the singly charged C2F3O2 anion in the aqueous phase (singlet; ligand, in any protonation state: trifluoroacetate) was studied in B3LYP-D4/C-PCM with no outer waters, where its vibrational ZPE equals 67.6 kJ mol⁻¹. Within B3LYP-D4/C-PCM with no outer waters, [SnCl4]²⁻ in aqueous solution (distorted seesaw, singlet) is found to have a vibrational ZPE of 6.2 kJ mol⁻¹ and a ligancy of Sn of 4.